DFT results

In2TlNaC2 (P-6m2, hexagonal), Cd replacing Tl, 1 out of 4 by optB88-vdW -> density of states within about 0.4 eV of the Fermi level 0.291 states/eV per atom